First-principles data

Task: estimate the r2SCAN ΔSCF on r2SCAN+rVV10 geometries result for a surface Cu atom (bonded to 9 Cu, and to Sb of the adsorbate; level with the adsorbate-free surface's top heavy atom; one of 3 alike) beside reacted SbCl3 (split into Sb (on Cu) and 3 × Cl (on Cu)) on bare (111)-oriented copper surface (1.14 nm⁻² coverage) (remark: its lab check passed, but had no case like this; other products may be lower).
Answer: Cu 2p3/2 core-level binding energy relative to EF (calibrated against one experimental peak) 932.88 eV, ΔBE(Cu 2p3/2) vs. the substrate peak 0.08 eV, Cu 2p3/2 initial-state shift vs. the substrate line 0.12 eV and relaxation contribution to the Cu 2p3/2 chemical shift with respect to the substrate peak -0.04 eV

Task: estimate the rev-vdW-DF2 with HSE06 band edges result for a Li interstitial defect in 2H-MoS₂ (Δμi = 0 for all elements, relative to the elemental phases) (remark: a lower state may be missing; not checked against measurements).
Answer: defect formation energy with EF halfway between the VBM and CBM -1.05 eV and thermodynamically stable charge state at EF = E_VBM + Eg/2 1 e

Task: estimate the r²SCAN result for wurtzite AlN co-doped with Mg (16.7% of cation sites) and Ta (8.33% of cation sites) ((0001) growth plane, +1% biaxial strain, disorder represented by a single quasi-random Al₃₆Mg₈Ta₄N₄₈ supercell) (remark: not checked against measurements).
Answer: lattice constant a 3.216 Å and cell parameter c 4.993 Å

Task: estimate the rev-vdW-DF2 result for the reaction chd* → cyclo[CH2CHCHCHCHCH]* + H* on Ru(0001) precovered with 1.9 (EtCp) per nm² (1.59 nm² cell, chd: 1,3-cyclohexadiene) (remark: this method missed its lab check on clean surfaces' barriers; any barrier to entering the layer is left out).
Answer: ETS relative to the gas-phase reactant -1.88 eV